DFT results

## Sr2Ag3AuAl4 (No. 115)
r2SCAN results
nearest neighbours (Ag–Al): 2.60 Å
nearest neighbours (Au–Al): 2.60 Å
nearest neighbours (Sr–Ag): 3.42 Å

## KBeF3 (P212121)
r2SCAN results
nearest neighbours (Be–F): 1.51 Å
nearest neighbours (K–F): 2.61 Å

## K2Cu2NpS4 (C2/m)
r2SCAN results
nearest neighbours (Cu–S): 2.32 Å
nearest neighbours (Np–S): 2.70 Å
nearest neighbours (K–S): 3.20 Å

## BaHfPt (No. 129)
r2SCAN results
nearest neighbours (Hf–Pt): 2.68 Å
nearest neighbours (Ba–Pt): 3.48 Å

## V2AuGa (P4/nmm)
r2SCAN results
nearest neighbours (V–Ga): 2.67 Å
nearest neighbours (V–V): 2.68 Å
nearest neighbours (V–Au): 2.73 Å

## C8H12B2N4O5 (P21212)
r2SCAN+rVV10 results
nearest neighbours (H–O): 0.98 Å
nearest neighbours (C–H): 1.08 Å
nearest neighbours (C–N): 1.33 Å
nearest neighbours (B–O): 1.35 Å
nearest neighbours (C–C): 1.39 Å

## Ba2Cu2Ga (R-3m)
r2SCAN+rVV10 results
nearest neighbours (Cu–Ga): 2.50 Å
nearest neighbours (Ba–Cu): 3.07 Å

## CaLa2Pt (No. 160)
r2SCAN results
nearest neighbours (La–Pt): 2.92 Å
nearest neighbours (Ca–La): 4.12 Å

## TlH2AsO4 (No. 43)
r2SCAN results
nearest neighbours (H–O): 1.03 Å
nearest neighbours (As–O): 1.67 Å
nearest neighbours (Tl–O): 2.84 Å

## VW2Mo (Fm-3m)
r2SCAN results
nearest neighbours (V–W): 2.70 Å
nearest neighbours (W–Mo): 2.70 Å

## K2SrCuCl5 (No. 36)
r2SCAN+rVV10 results
nearest neighbours (Cu–Cl): 2.27 Å
nearest neighbours (Sr–Cl): 2.82 Å
nearest neighbours (K–Cl): 3.09 Å

## C4H8Br4Si (P-421c)
r2SCAN+rVV10 results
nearest neighbours (C–H): 1.09 Å
nearest neighbours (Si–C): 1.87 Å
nearest neighbours (C–Br): 1.97 Å

## Mg4Ag5Al (No. 123)
r2SCAN results
nearest neighbours (Ag–Al): 2.75 Å
nearest neighbours (Mg–Ag): 2.84 Å

## C6H18CoHgN4S5Sb2 (P-1)
r2SCAN+rVV10 results
nearest neighbours (Hg–S): 2.48 Å

## Ta2ZnAl3 (No. 194)
r2SCAN results
nearest neighbours (Al–Al): 2.48 Å
nearest neighbours (Zn–Al): 2.52 Å
nearest neighbours (Ta–Al): 2.92 Å

## BaRhIn3 (Pnma)
r2SCAN results
nearest neighbours (Rh–In): 2.64 Å
nearest neighbours (Ba–In): 3.48 Å